Simulation summary

BiSb3S4Te2 (Cm) was studied in PBEsol+D3 (remark: doubtful: it includes the strain energy of another functional's geometry), where its enthalpy of mixing ΔH_mix from the R3m end members Bi₂S₂Te and Sb₂S₂Te equals -6.351 meV/atom.